DFT results

* ordered W₀.₈Mo₀.₂C (P6̄m2), niobium substituting for tungsten (Nb_W) (site 1 of 2), 1-in-16 replacement: HSEsol N(E) within ~0.4 eV of EF 0.143 states/eV per atom
* Al₂Cu₃Y (P6/mmm), neutral aluminum-site vacancy (V_Al), simulation box of 54 atoms: r2SCAN meta-GGA N(E) within ~0.4 eV of EF 0.431 states/eV per atom
* AuCo₃Sb₁₂ (R3̄), neutral antisite cobalt on the antimony sublattice (Co_Sb) (next to 2 Co), simulation box of 32 atoms: vdW-DF-cx N(E) within ~0.4 eV of EF 0.446 states/eV per atom, spin polarization around the Fermi energy -13.80 %, M_tot per cell 2.26 Bohr magnetons, largest on-site spin moment 1.691 Bohr magnetons
* W₂B (tungsten hemiboride) (I4/mcm): HSE06 hybrid DFT N(E) within ~0.4 eV of EF 0.412 states/eV per atom
* TlTi₂C MAX phase: SG4 N(E) within ~0.4 eV of EF 0.365 states/eV per atom
* ZnAg₂F₅ (Cc): DFT-LDA N(E) within ~0.4 eV of EF 0.440 states/eV per atom
* B2 PdAl (Pm-3m), Mg substituting for Pd, 1 in 16: r2SCAN+D3(BJ)-ATM+SOC N(E) within ~0.4 eV of EF 0.305 states/eV per atom
* Sc3Se (I-4): HSE06 hybrid DFT N(E) within ~0.4 eV of EF 0.820 states/eV per atom